First-principles data

At the PBEsol level, a neutral zirconium-on-palladium antisite in ZrPdSb in Pnma (24 atoms per supercell, pure elements as reference) shows an E_f of 1.26 eV.
At the PET-OMat-S (machine-learned potential) level, a neutral molybdenum-on-zinc antisite in MoPd6Zn in P4/mmm (32 atoms per supercell, pure elements as reference) shows an E_f of 1.95 eV.
According to AM05, a neutral titanium-on-tantalum antisite in TiTaCo2Al4 in P4mm (32 atoms per supercell, pure elements as reference) (remark: doubtful: it includes the strain energy of another functional's geometry) has an E_f of -0.47 eV.
According to PET-OMAD-S (machine-learned potential), a neutral germanium vacancy (site 3 of 4) in ordered Ge0.875Si0.125 in P-4m2 (32-atom cell, Si-rich growth conditions) has an E_f of 2.16 eV.
At the PBEsol level, a neutral tellurium vacancy (site 3 of 9) in a sheet of Sc2Bi2Sb2Te9 (30 atoms per supercell, pure elements as reference) shows an E_f of 1.82 eV.
At the revTPSS level, a neutral I vacancy in SrCaNI in P63mc (32-atom cell, from the pure elements) (remark: doubtful: it includes the strain energy of another functional's geometry) shows an E_f of 3.38 eV.
At the PBEsol level, neutral hydrogen in an interstitial position in ordered Hf2Sn0.5Ge0.5 in P4/mcc (24 atoms per supercell, pure elements as reference) shows an E_f of -1.05 eV.
According to WC, neutral oxygen in an interstitial position in SrMg6Au4 in P-6m2 (33 atoms per supercell, pure elements as reference) (remark: doubtful: it includes the strain energy of another functional's geometry) has an E_f of -3.35 eV.